{"compound": "InPdPt2", "space_group": "I-4m2", "method": "r2SCAN", "small-sphere absorption in water over the 400–700 nm range [μm²/μm³]": 16, "small-sphere absorption in water over the 700–1350 nm range [μm²/μm³]": 4.6}
{"compound": "LaAuSb2", "space_group": "I4/mmm", "method": "r2SCAN+rVV10", "small-sphere absorption in water over the 400–700 nm range [μm²/μm³]": 11, "small-sphere absorption in water over the 700–1350 nm range [μm²/μm³]": 5.2}